crystal & case & method & remark & distance from the attacked B to the leaving O [Å] & distance from the attacked B to the molecule's S [Å] & distance from the molecule's S to the transferred H [Å] & distance from the leaving O to the transferred H [Å] \\
\hline
BPSG (Si28B6P4O75 model, Si:B:P = 14:3:2) & reaction B-O + H2S → B-SH + H-O of one molecule with one B-O bond, post-reaction structure for one representative 1.36 Å bond, target B linked to 3 O, leaving-group O linked to 1 B and 1 Si at 137° to that bond & r2SCAN+rVV10 & the glass is a bond-switching model; the attacked bond doesn't fully break & 1.61 & 1.96 & 2.78 & 1.02 \\